Computed values

Formula  Space group  Case  Functional  Result  experiment
Cd4Mg6TeS3Se6  Pm  -  HSE  calculated smallest direct gap 2.195 eV  -
GeSn$_3$Te$_4$  P2/c, No. 13  -  HSE  calculated smallest direct gap 0.456 eV; median energy of the optical transitions 1.743 eV  -
scandium oxyiodide (ScOI)  C2/m, No. 12  under biaxial strain of -3% in the (100) plane, other dimensions fixed  HSE06+D3  calculated smallest direct gap 3.518 eV; mean in-plane stress, positive in tension -5.475 GPa  -
In2GaBAs4  I-42m  -  MS1  calculated smallest direct gap 0.190 eV  -
2H-tungsten ditelluride  -  +1.5% [11$\bar{2}$0] uniaxial strain, lateral dimensions fixed  vdW-DF-C09  calculated smallest direct gap 0.958 eV  -
I$_7$Nb$_3$Te  P3m1, No. 156  -  TASK  calculated smallest direct gap 0.879 eV  -
ilmenite-type lithium niobate  R$\bar{3}$, No. 148  under uniaxial strain of +2.25% in the [1$\bar{1}$00] direction  HSE  calculated smallest direct gap 5.525 eV; energy relative to the unstrained cell 2.397 meV/atom; uniaxial stress, positive in tension 3.280 GPa  unstrained LiNbO3 (R3c): smallest direct gap = 3.9 eV (single crystal, 298 K, direct transition)
MgTiTe2  P63/mmc  -  HSE  calculated smallest direct gap 0.467 eV  -
anti-Ruddlesden–Popper As$_2$Ca$_4$O  I4/mmm, No. 139  -  evGW0@r²SCAN  calculated smallest direct gap 2.941 eV  -
C$_{13}$H$_{12}$N$_2$O$_2$  P$\bar{1}$, No. 2  at a pressure of 3 GPa  DFT-LDA  calculated smallest direct gap 1.956 eV  -
SNF  P-421c  at 2 GPa  rev-vdW-DF2  calculated smallest direct gap 3.313 eV  -
CClN  I4mm, No. 107  -  revM06  calculated smallest direct gap 9.012 eV  -
GaInB6N8  Pmm2  at 1 GPa  HSE  calculated smallest direct gap 2.034 eV  -
C$_6$H$_6$IN  P2$_1$/m, No. 11  -  DFT-LDA  calculated smallest direct gap 3.454 eV  -
LaMgNO  Pca2$_1$, No. 29  -  GGA-PBEsol  calculated smallest direct gap 1.526 eV  -
C$_{16}$H$_{11}$ClO  P1, No. 1  -  r²SCAN+D3(BJ)  calculated smallest direct gap 2.373 eV  -